{"formula": "monoclinic HfO₂", "case": "Ca_{Hf}-Ti_{Hf}", "xc": "DFT (r2SCAN)", "metastable transition level ε(−2/−1) measured from the VBM [eV]": 0.38}